compound & symmetry & functional & strongest infrared line wavenumber [cm-1] & integrated IR intensity (strongest peak) [km/mol] & sum of IR intensities [km/mol] & highest polar LO phonon frequency [cm-1] \\
\hline
trigonal manganese(II) ferrocyanide (Mn₂Fe(CN)₆) & P3̄1m, #162 & r²SCAN and HSE06 & 2048 & 4053 & 10114 & 2108 \\
La2MnGaO6 & P21/c & r²SCAN+U and HSE06 & 368 & 1137 & 9407 & 695 \\
monoclinic Bi₂OF₄ & C2/c, #15 & r2SCAN & 157 & 889 & 3419 & 529 \\
triclinic magnesium chromium fluoride MgCr₂F₁₂ & P1̄, #2 & r²SCAN+U+rVV10 and HSE06 & 603 & 1079 & 5655 & 811 \\
ZnIn2Se4 & P-42m & r²SCAN+rVV10 and r²SCAN & 192 & 329 & 1223 & 241 \\
monoclinic gadolinium copper sulfide GdCuS₂ & P2₁/c, #14 & r²SCAN and HSE06 & 190 & 406 & 1495 & 326 \\
monoclinic scandium orthotantalate (ScTaO₄) & P2₁/c, #14 & r2SCAN & 286 & 1678 & 9534 & 785 \\
rhombohedral Ba₂Mn(BO₃)₂ & R3̄m, #166 & r²SCAN+U and HSE06 & 1216 & 5385 & 8416 & 1331 \\